First-principles data

* ordered Mo0.25W0.75S1.5Se0.5 (Cm), ε_[001] = +1.6%, uniaxial: rev-vdW-DF2 (remark: doubtful) effective mass of electrons 0.55 m_0
* Ge2SiN4 (Pm), shear strain of +3.6% between the [001] and [010] directions: GGA-PBEsol effective mass of electrons 0.33 m_0
* AgBr (Fm-3m), constrained to the AgCl lattice: revPBE+D3(BJ) effective mass of electrons 0.20 m_0; vs experimental value: unstrained AgBr (Fm-3m): electron mass 0.287 m_e (polaron)
* ordered KTa0.5Nb0.5O3 (P4/mmm), external pressure of 4 GPa: rSCAN (remark: doubtful) effective mass of electrons 0.42 m_0
* AgNaBr2 (P4/mmm): BLYP effective mass of electrons 0.25 m_0
* cuprite (Cu2O): r²SCAN effective mass of electrons 0.92 m_0; vs experimental value: electron mass 0.99 m_e (cuprite, polaron mass, before polaron correction)
* CdZnSeTe (Pm), +1% biaxial strain in the (001) plane: PBEsol+D3 effective mass of electrons 0.07 m_0
* ScBCO, free-standing 2D crystal: GGA-PBEsol effective mass of electrons 1.04 m_0
* TaBiSr2O6 (R-3): r²SCAN (remark: doubtful) effective mass of electrons 0.54 m_0
* TaLuO4 (P21): LDA (VWN) effective mass of electrons 1.82 m_0
* ordered Ga0.6Al0.4As0.8Sb0.2 (R3m): r²SCAN+D4 effective mass of electrons 0.08 m_0
* ordered Sn0.25Si0.25Ge0.5O2 (P2/m), shear strain of +2.25% between the [001] and [010] directions: GGA-PBE effective mass of electrons 0.24 m_0
* Ga2SeS, sheet, +0.5% biaxial strain in its plane: r²SCAN effective mass of electrons 0.47 m_0
* PdSrF4 (I4/mcm): GGA-PBE effective mass of electrons 1.86 m_0
* ordered Hf0.25Ti0.75O2 (C222), uniaxial [100] strain of +2.25%, laterally clamped: GGA-PBEsol effective mass of electrons 0.67 m_0
* Hf3Si3N8 (Imm2), external pressure of 4 GPa: r²SCAN effective mass of electrons 0.56 m_0
* KNa2S3 (Amm2): GGA-PBE effective mass of electrons 0.50 m_0
* ordered GeS1.5Se0.5, free-standing 2D crystal: GGA-PBEsol (remark: doubtful: the gap is so narrow that the bands may be inverted) effective mass of electrons 0.27 m_0
* MnCuO2 (P-1), (001)-plane biaxial strain: +4.5%: GGA-PBEsol (remark: doubtful: the k-points may have missed a band edge, or a crossing of bands) effective mass of electrons 0.92 m_0
* t-ZrO2, uniaxial [110] strain of +3.6%, laterally clamped: r²SCAN effective mass of electrons 0.79 m_0
* ordered Sn0.5Si0.5O2 (Pc), ε_[010] = +3%, uniaxial: GGA-PBEsol effective mass of electrons 0.59 m_0
* layered perovskite Ti3La2Na2O10: GGA-PBEsol effective mass of electrons 0.58 m_0
* bütschliite CaK2C2O6, ε_[1-100] = +4.5%, uniaxial: PBEsol+D3 effective mass of electrons 1.12 m_0
* PbGeSSe (Pmc21), -1.5% biaxial strain in the (010) plane: GGA-PBEsol effective mass of electrons 0.23 m_0
* Hf2LaKO6 (P4/mmm): SCAN effective mass of electrons 0.56 m_0
* ZrRbCsF6 (P-3m1), ε_[1-100] = +0.75%, uniaxial: r²SCAN (remark: doubtful) effective mass of electrons 4.36 m_0
* GeSiN2O (P21), (100) in-plane biaxial strain of +1.5%, no out-of-plane cell relaxation: GGA-PBE effective mass of electrons 0.41 m_0
* zircon-type ScPO4 (I41/amd), +1.5% uniaxial strain along [110]: r²SCAN (remark: doubtful) effective mass of electrons 2.60 m_0
* Zr4S5Se3 (Cm): r²SCAN effective mass of electrons 0.26 m_0
* In2Zn2CdO6 (R3m): GGA-PBEsol effective mass of electrons 0.11 m_0
* Ti2ScAuO6 (Pmm2): GGA-PBEsol effective mass of electrons 0.86 m_0
* ordered Cd0.25Zn0.75O (Amm2), constrained to the MgZn3O4 lattice: WC effective mass of electrons 0.12 m_0